## pristine α-Al₂O₃(0001), surface Al atom (bonded to 3 O, and to Cl of the adsorbate; 0.5 Å above the adsorbate-free surface's top heavy atom; one of 2 alike) beside the adsorbed product of the step HfCl3* → HfCl2* + Cl* (earlier: HfCl4 dissociates at its bond to Cl), adsorption density 0.73 nm⁻²
HSE06 ΔSCF on r2SCAN+rVV10 geometries results
remark: its lab check passed, but had no case like this; its calibration, in a metal, may not carry over; the product may have lower forms
Al 2p3/2 binding energy (referenced to the vacuum level of the adsorbate-free surface, calibrated to one measured line): 77.91 eV